r2SCAN run on monoclinic K2Na2Gd4Nb2O13 [C2/c, no. 15] finished: bulk modulus K = 93 GPa
r2SCAN run on cubic Mg3Ru2 [P4_132, no. 213] finished: bulk modulus K = 116 GPa
r²SCAN+U run on monoclinic Sr2Ru3O8 [C2/m, no. 12] finished: bulk modulus K = 127 GPa
r2SCAN run on cubic Fe3Sn [Pm-3m, no. 221] finished: bulk modulus K = 140 GPa
r2SCAN run on monoclinic AgAsO2 [C2, no. 5] finished: bulk modulus K = 48 GPa
PBEsol run on triclinic Zr3V4Fe2 [P-1, no. 2] finished: bulk modulus K = 171 GPa
r2SCAN run on RuSe2 [Pa-3] finished: bulk modulus K = 149 GPa
r²SCAN+U run on monoclinic CoNb2(P2O7)3 [P2_1/c, no. 14] finished: bulk modulus K = 38 GPa
r2SCAN run on MnGeO3 perovskite finished: bulk modulus K = 221 GPa
r2SCAN run on monoclinic KLiCdO2 [C2/m, no. 12] finished: bulk modulus K = 54 GPa
r2SCAN run on tetragonal Sr3Cu2Sc2O5S2 [I4/mmm, no. 139] finished: bulk modulus K = 100 GPa
r²SCAN+rVV10 run on orthorhombic SrBr2·H2O [Pnma, no. 62] finished: bulk modulus K = 32 GPa
r²SCAN+rVV10 run on cubic Rb2SnCl6 [Fm-3m, no. 225] finished: bulk modulus K = 18 GPa
r2SCAN run on orthorhombic TiGeSi [Cmcm, no. 63] finished: bulk modulus K = 124 GPa
r2SCAN run on rhombohedral LuBi(BO3)2 [R-3, no. 148] finished: bulk modulus K = 144 GPa
r²SCAN+U run on tetragonal FeNbO4 [I4_1md, no. 109] finished: bulk modulus K = 212 GPa
r²SCAN+rVV10 run on rock-salt YBi finished: bulk modulus K = 60 GPa
r2SCAN run on hexagonal NaNbO2 [P6_3/mmc, no. 194] finished: bulk modulus K = 163 GPa
r2SCAN run on tetragonal Ti5SnSb2 [I4/mcm, no. 140] finished: bulk modulus K = 123 GPa
r2SCAN run on orthorhombic TaIrSi [Pnma, no. 62] finished: bulk modulus K = 279 GPa
r2SCAN run on monoclinic CaY2Te2Se2 [P2/m, no. 10] finished: bulk modulus K = 40 GPa
r2SCAN run on hexagonal V2PtC [P6_3/mmc, no. 194] finished: bulk modulus K = 259 GPa
r2SCAN run on trigonal Y2ScN3 [P-3m1, no. 164] finished: bulk modulus K = 181 GPa
r2SCAN run on Fe3Al4 [I4/mmm] finished: bulk modulus K = 141 GPa